LAK on r²SCAN geometries predicts that a Zn atom (bonded to 4 O; 3.98 Å from the defect) at interstitial H (charge -1; as H on metal; nearest metals Zn at 1.7 Å, Ga at 1.7 Å, Zn at 2.9 Å, Zn at 3.0 Å and In at 3.3 Å) in non-crystalline In–Ga–Zn oxide with [In]:[Ga]:[Zn] = 1:1:2 (remark: such values missed their lab check; a learned potential made the glass; usually not the lowest form at this charge; includes a lasting rearrangement of the glass) has a quadrupole coupling C_Q of ⁶⁷Zn of 34.1 MHz. RPBE on rescaled r²SCAN geometries gives C trapped at a vacancy of Ni in Ni2Al3 (P-3m1) (C next to 4 Al, including the vacancy's formation, C taken from CH4 with release of H2, removed Ni referred to the pure element) (remark: not checked against measurements) a solution energy (without zero-point energy) of 5.14 eV and a solution energy (with zero-point energy from r2SCAN) of 4.56 eV. ωB97M-V//ωB97X-D3(BJ) predicts that gaseous V(O)Me3 (name: trimethyloxovanadium) has a V 3d share of the extra electron's orbital in the relaxed anion of 84 %, a C 2p share of the extra electron's orbital in the relaxed anion of 6 %, a H 1s share of the extra electron's orbital in the relaxed anion of 4 % and a root-mean-square radius of the extra electron's orbital in the relaxed anion of 1.2 Å. r²SCAN predicts that the interface between fcc Rh(111) and MnP-type NiSi(010) (bottom layer named first, 23:5 surface-cell coincidence, residual strain ≤ 0.4%, close-packed rows at 3° to those of the preceding crystal) (remark: this method missed its lab check; an idealized interface; it has moments that may be an artifact; a lower structure may exist) has a work of adhesion (between the lower Rh and the upper NiSi) of 4.11 J/m². r²SCAN with a full core hole gives an O atom (neighbours Zn at 2.00 Å (which has 5 O), In at 2.04 Å (5 O), In at 2.05 Å (5 O)) in a-InGaZnO₄ at a low density of 5.24 g/cm³ (non-defective cell, melt-quench realization 2, spectrum broadened by 1 eV, photon energies calibrated using the experimental ZnO peak) (remark: not checked against measurements; a learned potential made the glass) a peak cross-section of the O K-edge absorption (1st of 3 peaks) of 0.86 Mb, a peak cross-section of the O K-edge absorption (2nd of 3 peaks) of 0.71 Mb and a peak cross-section of the O K-edge absorption (3rd of 3 peaks) of 0.53 Mb. RPBE//r²SCAN+rVV10 predicts that the ligand transfer O* + NbCl5 → O-NbCl4* + Cl*, which hands Cl to a top Al atom (originally bonded to 3 O) on bare α-Al2O3(0001) (1.37 nm² cell) (remark: not checked against measurements; a higher saddle may lie on the way) has an activation barrier (from the adsorbed state) of -0.05 eV, a transition-state energy (relative to the separated reactants) of -0.95 eV, a reverse barrier of 0.67 eV and an overall barrier (largest rise from any state to a later one) of 0.00 eV. r²SCAN predicts that S diffusing interstitially in beta-trisilicon tetranitride (path: the lowest for long-range travel along one line, charge 0) (remark: not checked against measurements) has a migration barrier of 0.81 eV, a migration volume (positive if pressure raises the barrier) of -1.5 Å³, a slope of the migration barrier with tensile biaxial strain in the (001) plane of 25 meV/%, a slope of the migration barrier with tensile strain under uniaxial stress along [100] (minimum over orientations) of -99 meV/% and a slope of the migration barrier with tensile strain under uniaxial stress along [100] (maximum over orientations) of 84 meV/%. HSE predicts that Mn at an interstitial site (Mnᵢ) in h-boron nitride (P6₃/mmc, no. 194) (remark: a lower state may be missing; less sure for a partly filled d or f shell; the host's gap may be too narrow; this method missed its lab check) has a transition level above valence band (+2/+1) of 1.93 eV, a transition level below conduction band (+2/+1) of 3.58 eV, a transition level above valence band (+1/0) of 3.58 eV and a transition level below conduction band (+1/0) of 1.93 eV.